First-principles data

We ran rMS-RPBEl on V2IrNi2Si4 (P3m1) (+1% uniaxial strain along [0001]) and found that its electronic DOS in a window of about ±0.2 eV centered on the Fermi energy is 0.414 states/eV per atom, its spin polarization near the Fermi level is 32.89 % and its maximum atom-resolved spin moment is 0.791 μ_B. We ran DFT (PBEsol) on Ba4AsI5 (Immm) and found that its bulk elastic modulus is 17 GPa. When ZnCuSi$_2$O$_6$ (R3, no. 146) is calculated with DFT (r2SCAN), the magnetic moment is 0.10 μB per atom. We ran SevenNet-l3i5 (machine-learned potential) on Cr4VSe8 (P-3m1) and found that its volume is 20.6 Å³ per atom. When ordered SnSe$_{0.5}$Te$_{0.5}$ (Cm, no. 8) is calculated with rev-vdW-DF2, the strong optical absorption onset E$_{onset}$ at 10 μm⁻¹ is 0.969 eV, the optical reflectivity at a wavelength of 589 nm is 59.15 %, the 589 nm refractive index is 4.449, the extinction coefficient k at 589 nm is 3.725, the 193 nm refractive index is 0.955 and the extinction coefficient k at 193 nm is 1.791. When Sn$_5$Se$_6$ (C2/m, no. 12) is calculated with DFT (r2SCAN), the lattice constant a is 7.185 Å, the lattice parameter b is 12.42 Å, the lattice parameter c is 7.211 Å, the D$_{calc}$ is 5.823 g cm⁻³, the average nearest-neighbour interatomic distance is 2.854 Å and the β (conventional cell) is 108.9 deg. When FePd$_3$Au (Cmcm, no. 63) is calculated with DFT (PBEsol), the longitudinal wave speed c$_L$ in a polycrystal is 4.628 km/s, the polycrystalline transverse sound velocity is 2.221 km/s and the θ$_D$^el is 304.3 K. When Rb2KCu3Bi2 (R-3m) is calculated with MACE-MPA-0 (machine-learned potential), the lowest zone-center optical phonon frequency (negative if imaginary) is -68.87 cm-1.